Simulation summary

Li2RhAl [F-43m] by SCAN+rVV10 -> reflectance R at λ = 589 nm 68.44 %, 589 nm refractive index 1.784, 193 nm refractive index 1.114, 193 nm extinction coefficient 1.179
graphite (carbon) [P6_3/mmc], Co_C (site 1 of 2), 3.57% Co substitution by rev-vdW-DF2 -> reflectance R at λ = 589 nm 27.04 %, 589 nm refractive index 2.634, 589 nm extinction coefficient 1.112, 193 nm refractive index 0.978
rhombohedral perovskite BiAlO3, Se_Al, 1/8 substitution by DFT (PBEsol) -> reflectance R at λ = 589 nm 19.26 %, 589 nm refractive index 2.558, 589 nm extinction coefficient 0.120, 193 nm refractive index 2.137, 193 nm extinction coefficient 1.973
Pt2CoAl3 [P4/mmm] by r²SCAN-L -> reflectance R at λ = 589 nm 46.94 %, 589 nm refractive index 2.943, 589 nm extinction coefficient 2.576, 193 nm refractive index 2.129, 193 nm extinction coefficient 2.149
BaMoO4 (barium molybdate) [C2/c], Ir_Mo, 1/4 substitution by optPBE-vdW -> reflectance R at λ = 589 nm 16.21 %, 589 nm refractive index 2.348, 589 nm extinction coefficient 0.003, 193 nm refractive index 2.054, 193 nm extinction coefficient 0.864
CaNi2F6 [C2/m] by DD-RSH-CAM -> reflectance R at λ = 589 nm 1.968 %, 589 nm refractive index 1.326, 589 nm extinction coefficient 0.000, 193 nm refractive index 1.348, 193 nm extinction coefficient 0.000
Hf2IrSi2 [P4/mbm] by rMS-RPBEl -> reflectance R at λ = 589 nm 49.38 %, 589 nm refractive index 4.522, 589 nm extinction coefficient 2.289, 193 nm refractive index 2.368, 193 nm extinction coefficient 2.468
corundum-type vanadium sesquioxide [R-3c] by DFT (PBEsol) (remark: doubtful) -> reflectance R at λ = 589 nm 51.01 %, 589 nm refractive index 2.224, 589 nm extinction coefficient 2.787, 193 nm refractive index 2.357, 193 nm extinction coefficient 1.097
C15 NbCo2 [Fd-3m], substitutional vanadium on the cobalt site, 1/16 substitution by r2SCAN meta-GGA (remark: doubtful: two programs disagree under PBEsol) -> reflectance R at λ = 589 nm 59.91 %, 589 nm extinction coefficient 3.759, 193 nm extinction coefficient 2.612
Hf2ZrPt3Al3 [Amm2] by MS2 (remark: doubtful: the cells may differ in a second way, such as a distortion that only some of them made, so their differences needn't come from the stated change) -> reflectance R at λ = 589 nm 54.31 %, 589 nm refractive index 3.412, 589 nm extinction coefficient 3.225, 193 nm refractive index 1.646, 193 nm extinction coefficient 2.280
ordered ZrSe0.75S0.25 [C2] by DFT (PBEsol) -> reflectance R at λ = 589 nm 46.28 %, 589 nm refractive index 3.269, 589 nm extinction coefficient 2.474, 193 nm refractive index 2.325, 193 nm extinction coefficient 2.387
Se2Te [C2] by HSE06 hybrid DFT -> reflectance R at λ = 589 nm 63.21 %, 589 nm refractive index 6.291, 589 nm extinction coefficient 3.904, 193 nm refractive index 0.964, 193 nm extinction coefficient 1.454
L21 VNi2Ga by r2SCAN meta-GGA (remark: doubtful: two programs disagree under PBEsol) -> reflectance R at λ = 589 nm 54.37 %, 589 nm refractive index 5.041, 589 nm extinction coefficient 2.774, 193 nm extinction coefficient 1.846
YCuMoWO8 [P1] by r2SCAN meta-GGA (remark: doubtful: two programs disagree under PBEsol) -> reflectance R at λ = 589 nm 19.82 %, 589 nm extinction coefficient 0.948
Li2RhGa [F-43m] by LAK -> reflectance R at λ = 589 nm 65.69 %, 589 nm refractive index 1.742, 589 nm extinction coefficient 3.577, 193 nm extinction coefficient 1.002
Pt9CuIn2 [P4/mmm], C_i^{0}, 24 atoms per supercell by TM -> reflectance R at λ = 589 nm 66.03 %, 589 nm refractive index 2.773, 589 nm extinction coefficient 4.291, 193 nm refractive index 1.831, 193 nm extinction coefficient 1.643